DFT results

1. tetragonal Al₂AgNiRu [I4mm], +2.25% biaxial strain in the (001) plane, other dimensions held: GGA-PBEsol phonon-limited basal-plane resistivity at 300 K 11.64 micro-ohm cm, phonon-induced electrical resistivity in the c direction at 300 K 15.29 micro-ohm cm, total EPC strength λ 0.234, electronic mean free path ℓ at 300 K 10.47 nm
2. tetragonal Au₃Ca₂Sr [P4/mmm], on the lattice of SrCa2Zn3: GGA-PBEsol phonon-limited basal-plane resistivity at 300 K 15.45 micro-ohm cm, phonon-induced electrical resistivity in the c direction at 300 K 19.14 micro-ohm cm, total EPC strength λ 0.419, electronic mean free path ℓ at 300 K 6.986 nm
3. rhombohedral AuMo₂C [R3m]: r²SCAN phonon-limited basal-plane resistivity at 300 K 48.28 micro-ohm cm, phonon-induced electrical resistivity in the c direction at 300 K 74.92 micro-ohm cm, total EPC strength λ 0.868, electronic mean free path ℓ at 300 K 2.074 nm
4. hexagonal MoTiN₂ [P-6], on the lattice of ZrMoN2: GGA-PBEsol (remark: doubtful) phonon-limited basal-plane resistivity at 300 K 37.63 micro-ohm cm, phonon-induced electrical resistivity in the c direction at 300 K 70.06 micro-ohm cm, total EPC strength λ 0.173, electronic mean free path ℓ at 300 K 9.106 nm
5. hexagonal Ti₂ZrN₃ [P-6m2]: GGA-PBEsol (remark: doubtful) phonon-limited basal-plane resistivity at 300 K 27.36 micro-ohm cm, phonon-induced electrical resistivity in the c direction at 300 K 10.16 micro-ohm cm, total EPC strength λ 0.347, electronic mean free path ℓ at 300 K 8.332 nm
6. tetragonal CuAg₂SiS₄ [I-4]: r²SCAN (remark: doubtful) phonon-limited basal-plane resistivity at 300 K 166.4 micro-ohm cm, phonon-induced electrical resistivity in the c direction at 300 K 208.0 micro-ohm cm, total EPC strength λ 0.725, electronic mean free path ℓ at 300 K 1.421 nm
7. tetragonal Ga₂PdIrSr [I-4m2]: r²SCAN phonon-limited basal-plane resistivity at 300 K 29.21 micro-ohm cm, phonon-induced electrical resistivity in the c direction at 300 K 15.44 micro-ohm cm, total EPC strength λ 0.327, electronic mean free path ℓ at 300 K 7.568 nm
8. Ti3VC2As2 [P3m1], on the lattice of Ti3VC2Sb2: GGA-PBEsol phonon-limited basal-plane resistivity at 300 K 31.69 micro-ohm cm, phonon-induced electrical resistivity in the c direction at 300 K 69.03 micro-ohm cm, total EPC strength λ 0.463, electronic mean free path ℓ at 300 K 4.524 nm
9. trigonal CV₂ [P-3m1]: GGA-PBEsol phonon-limited basal-plane resistivity at 300 K 29.45 micro-ohm cm, phonon-induced electrical resistivity in the c direction at 300 K 26.16 micro-ohm cm, total EPC strength λ 0.160, electronic mean free path ℓ at 300 K 9.232 nm
10. trigonal La₃Te₂S [P-3m1], at 4 GPa: GGA-PBEsol phonon-limited basal-plane resistivity at 300 K 30.86 micro-ohm cm, phonon-induced electrical resistivity in the c direction at 300 K 26.77 micro-ohm cm, total EPC strength λ 0.354, electronic mean free path ℓ at 300 K 6.051 nm
11. hexagonal AlNi₆Hf [P-6m2]: r²SCAN phonon-limited basal-plane resistivity at 300 K 42.13 micro-ohm cm, phonon-induced electrical resistivity in the c direction at 300 K 20.99 micro-ohm cm, total EPC strength λ 0.220, electronic mean free path ℓ at 300 K 8.782 nm
12. Ca2LaCu [P4mm]: r²SCAN phonon-limited basal-plane resistivity at 300 K 127.8 micro-ohm cm, phonon-induced electrical resistivity in the c direction at 300 K 113.4 micro-ohm cm, total EPC strength λ 0.860, electronic mean free path ℓ at 300 K 1.672 nm